Computed values

Formula & Space group & Case & Method & Result \\
\hline
trigonal Al$_2$NP (11-20) surface & P3m1, #156 & 8.7 Å film & GGA-PBEsol & calculated lowest direct band-gap energy E$_{dir}$ 1.045 eV \\
orthorhombic SnGe$_3$ & Fmm2, #42 & - & PET-OMAD-S (machine-learned potential) & bulk modulus B 51 GPa \\